{"compound": "diffusion of the interstitial C along the Σ11 (113)[1-10] symmetric tilt grain boundary in fluorite NiSi2", "method": "RPBE", "remark": "not checked against measurements; some host atoms leave their sites in the lowest form", "E_seg relative to the same defect in bulk NiSi2 (negative = bound) [eV]": -1.88}